Crystal & Case & Functional & Remark & Result \\
\hline
atomic H adlayer on Si-terminated C54-TiSi$_{2}$(111) & slab cell with a surface area of 1.36 nm² & rev-vdW-DF2 & not checked against measurements; the surface itself rearranges; lies above a mixture of thinner and denser layers in rev-vdW-DF2 & mean formation energy per adsorbate (6.6 per nm², against H2(g)) -0.19 eV; mean formation energy per adsorbate (8.8 per nm², against H2(g)) -0.16 eV; mean formation energy per adsorbate (11.0 per nm², against H2(g)) -0.14 eV \\
OH(ads) on Ir(111) & slab cell with a surface area of 1.03 nm² & RPBE//rev-vdW-DF2 & - & mean formation energy per adsorbate (1.0 per nm², against H2O(g) and H2(g)) 0.67 eV; mean formation energy per adsorbate (15.5 per nm², against H2O(g) and H2(g)) 0.47 eV \\
an adlayer of Cp on Mo/N-terminated β-Mo2N(001) & 1.62 nm² cell & r2SCAN+rVV10//rev-vdW-DF2 & not checked against measurements; a forced packing, past saturation; the program warned about an electronic state & mean formation energy per adsorbate (4.3 per nm², against CH4(g) and H2(g)) 5.31 eV; mean formation energy per adsorbate (5.6 per nm², against CH4(g) and H2(g)) 6.00 eV \\
N(CH$_{3}$)$_{2}$ adlayer on Si-terminated TaSi$_{2}$(10$\bar{1}$2) & slab cell with a surface area of 1.53 nm² & r2SCAN+rVV10//rev-vdW-DF2 & not checked against measurements; the surface itself rearranges; a forced packing, past saturation & mean formation energy per adsorbate (6.5 per nm², against CH4(g), NH3(g) and H2(g)) 2.05 eV \\